First-principles data

Q: What does HSE06 with spin-orbit coupling where it matters, at 300 K give for strontium pyrotantalate (Sr2Ta2O7) (space group Cmcm)?
A: The HSE06 electron DOS mass is 1.08 m_0.

Task: estimate the HSE06 with spin-orbit coupling where it matters, at 300 K result for zinc silicate (Zn2SiO4) (space group Pbca) (carriers: electrons).
Answer: HSE06 electron DOS mass 0.38 m_0

Q: What does HSE06 with spin-orbit coupling where it matters, at 300 K give for InTa3O9 (space group P21/m)?
A: The HSE06 electron DOS mass is 1.51 m_0.

Task: estimate the HSE06 with spin-orbit coupling where it matters, at 300 K result for GaTa3O9 (space group Pmma).
Answer: HSE06 electron DOS mass 1.30 m_0

Q: What does HSE06 with spin-orbit coupling where it matters, at 300 K give for Y3SbO7 (space group Cmcm)?
A: The HSE06 electron DOS mass is 0.55 m_0.

Task: estimate the HSE06 with spin-orbit coupling where it matters, at 300 K result for Ba4Nb2WO12 (space group R-3m).
Answer: HSE06 electron DOS mass 1.46 m_0

Task: estimate the HSE06 with spin-orbit coupling where it matters, at 300 K result for silver(I) nitrate (AgNO3) (space group R-3c).
Answer: HSE06 electron DOS mass 2.88 m_0

Task: estimate the HSE06 with spin-orbit coupling where it matters, at 300 K result for BiMg2O2(AsO4) (space group Cmcm).
Answer: HSE06 electron DOS mass 2.70 m_0

Q: What does HSE06 with spin-orbit coupling where it matters, at 300 K give for ZnGa2GeN4 (space group Pmn21)?
A: The HSE06 electron DOS mass is 0.21 m_0.

Q: What does HSE06 with spin-orbit coupling where it matters, at 300 K give for Be7HgSi8As4P12 (space group P1) (carriers: electrons)?
A: The HSE06 electron DOS mass is 0.55 m_0.

Task: estimate the HSE06 with spin-orbit coupling where it matters, at 300 K result for corundum-type gallia.
Answer: HSE06 electron DOS mass 0.26 m_0

Task: estimate the HSE06 with spin-orbit coupling where it matters, at 300 K result for ZnBeO2 (space group I-42d).
Answer: HSE06 electron DOS mass 0.39 m_0

Task: estimate the HSE06 with spin-orbit coupling where it matters, at 300 K result for Cs6Cr2O7 (space group P21/c) (carriers: electrons) (remark: without spin-orbit coupling).
Answer: HSE06 electron DOS mass 0.60 m_0

Q: What does HSE06 with spin-orbit coupling where it matters, at 300 K give for InV3O9 (space group P21/m)?
A: The HSE06 electron DOS mass is 5.05 m_0.

Task: estimate the HSE06 with spin-orbit coupling where it matters, at 300 K result for ZnAlAsSe (space group R3m) (carriers: electrons).
Answer: HSE06 electron DOS mass 0.14 m_0

Task: estimate the HSE06 with spin-orbit coupling where it matters, at 300 K result for magnesium antimonate (MgSb2O6) (space group P42/mnm).
Answer: HSE06 electron DOS mass 0.31 m_0